Simulation summary

monoclinic arsenic selenide, Zn-on-As substitution (Zn_As), 4e position, CN = 3 (Se), average neighbour distance 2.42 Å
functional: r2SCAN+rVV10 with HSE06 band edges
remark: a charge may not be stable; a further charge may be stable; this method missed its lab check
most positive thermodynamically stable charge state: 3 e

indium phosphide (InP), Mg-on-In substitution (Mg_In)
functional: hybrid DFT (HSE06)
remark: not checked against measurements
most positive thermodynamically stable charge state: 0.00 e
minimum stable charge state: -1 e

β-Ga2O3 (space group C2/m), B on Ga's site, on the 4i site with 4 O neighbours at a mean 1.85 Å
functional: DD-RSH-CAM
remark: the carriers may be the host's own; a charge may not be stable
most positive thermodynamically stable charge state: 2 e

rhombohedral yttrium oxyfluoride, Hf-on-Y substitution (Hf_Y)
functional: hybrid DFT (HSE06)
remark: this method missed its lab check
most positive thermodynamically stable charge state: 1 e